Calculated properties

We ran PET-MAD-S 1.6 (machine-learned potential) on Ag2PbSnS4 [C2/m] (-0.8% uniaxial deformation along [100]) and found that its E_strain is 0.219 meV atom⁻¹ and its uniaxial stress σ (positive in tension) is -0.413 GPa. We ran LDA on GaSb (+3% uniaxial deformation along [111]) and found that its E_strain is 7.219 meV atom⁻¹ and its uniaxial stress σ (positive in tension) is 2.889 GPa. We ran MACE-MPA-0+D3(BJ) (machine-learned potential) on AlB5N6 [R32] (-1.6% uniaxial deformation along [11-20]) (remark: doubtful: it relaxed to a cell whose proportions differ from the given one's by over 8%) and found that its E_strain is 1.127 meV atom⁻¹ and its uniaxial stress σ (positive in tension) is -5.956 GPa. When a sheet of ordered W0.5Mo0.5S2 (uniaxially strained in-plane by +1.5%, normal to a shortest lattice vector, remaining dimensions unchanged) is calculated with PBE, the E_strain is 2.825 meV atom⁻¹ and the σ2D (uniaxial, tensile positive) is 1.994 N/m. When a sheet of Bi2S3 (in-plane εxx = εyy = +2.4%) is calculated with SevenNet-0 (machine-learned potential), the E_strain is 7.540 meV atom⁻¹ and the average in-plane stress (tensile positive) is 1.719 N/m. We ran PET-OMAD-S (machine-learned potential) on Ag2CuIn3Sn2 [Pm] (+1.5% shear, axes [010] and [100]) and found that its E_strain is 0.207 meV atom⁻¹ and its τ is 0.199 GPa. When ordered Hf0.6Zr0.4O2 [I4/mmm] (-1.5% isotropic strain within the (001) plane) is calculated with PBEsol, the E_strain is 10.37 meV atom⁻¹ and the mean biaxial stress (tension positive) is -10.19 GPa. When ordered Hf0.25Ti0.75O2 [Pm] (+1% isotropic strain within the (001) plane) is calculated with PET-OMAD-S (machine-learned potential), the E_strain is 0.589 meV atom⁻¹ and the mean biaxial stress (tension positive) is 0.523 GPa. We ran MACE-MPA-0 (machine-learned potential) on FeCoNi [P2/m] (+1.6% uniaxial deformation along [001]) and found that its E_strain is 2.535 meV atom⁻¹ and its uniaxial stress σ (positive in tension) is 4.453 GPa. When PtNiGeSi [P21] (+3% isotropic strain within the (100) plane) is calculated with PBE (remark: doubtful: it includes the strain energy of another functional's geometry), the E_strain is -0.958 meV atom⁻¹. When Pt3Ni5Si4 [P3m1] (+2.25% isotropic strain within the (10-10) plane) is calculated with PET-OMat-S (machine-learned potential), the E_strain is 7.669 meV atom⁻¹ and the mean biaxial stress (tension positive) is 4.207 GPa. We ran vdW-DF on HfZrTi2O8 [C222] (-2% biaxial strain in the (100) plane) and found that its E_strain is 6.181 meV atom⁻¹ and its mean biaxial stress (tension positive) is -3.696 GPa. We ran Stillinger-Weber (force field) on a sheet of W2Se3S (+3% uniaxial strain along a shortest lattice vector) and found that its E_strain is 10.14 meV atom⁻¹ and its σ2D (uniaxial, tensile positive) is 3.493 N/m. When AgI [Fm-3m] (-0.8% isotropic strain within the (001) plane) is calculated with PBE+D3, the E_strain is 0.936 meV atom⁻¹ and the mean biaxial stress (tension positive) is -0.685 GPa. When In4AlP2Sb3 [Imm2] (+1% isotropic strain within the (001) plane) is calculated with MACE-MPA-0 (machine-learned potential), the E_strain is 1.058 meV atom⁻¹ and the mean biaxial stress (tension positive) is 0.553 GPa. When Ba2AgSb [Fm-3m] (-1.5% isotropic strain within the (001) plane) is calculated with optB88-vdW, the E_strain is 3.650 meV atom⁻¹ and the mean biaxial stress (tension positive) is -1.071 GPa. We ran PBE on ordered Sn0.125Si0.375Ge0.5 [Cm] (+1.6% isotropic strain within the (001) plane) and found that its E_strain is 5.318 meV atom⁻¹ and its mean biaxial stress (tension positive) is 2.248 GPa. We ran r2SCAN on rock-salt SnTe [Fm-3m] (+2.4% uniaxial strain along [110], other dimensions held) and found that its E_strain is 4.565 meV atom⁻¹ and its uniaxial stress σ (positive in tension) is 1.853 GPa. When a sheet of TaSn3Se8 (in-plane εxx = εyy = +2%) is calculated with PBEsol, the E_strain is 7.565 meV atom⁻¹ and the average in-plane stress (tensile positive) is 1.413 N/m. We ran PET-OMat-S (machine-learned potential) on ordered RuGe0.5Si0.5 [P21] (+1.5% uniaxial deformation along [010]) and found that its E_strain is 1.199 meV atom⁻¹ and its uniaxial stress σ (positive in tension) is 1.846 GPa. When CrO3 [Ama2] (+2% uniaxial deformation along [100]) is calculated with r2SCAN+D3(BJ), the E_strain is 1.596 meV atom⁻¹ and the uniaxial stress σ (positive in tension) is 1.974 GPa. We ran PBEsol on Sc3Al2N5 [C2/m] (-1.5% biaxial strain in the (100) plane) and found that its E_strain is 7.442 meV atom⁻¹ and its mean biaxial stress (tension positive) is -7.800 GPa. When zinc-blende FeN [F-43m] (-1.6% uniaxial deformation along [110]) is calculated with PET-OMat-S (machine-learned potential), the E_strain is 1.371 meV atom⁻¹ and the uniaxial stress σ (positive in tension) is -2.808 GPa. When ordered Si0.125Ge0.875 [P-43m] (+1.6% isotropic strain within the (111) plane) is calculated with PET-OMAD-S (machine-learned potential), the E_strain is 5.340 meV atom⁻¹ and the mean biaxial stress (tension positive) is 2.314 GPa.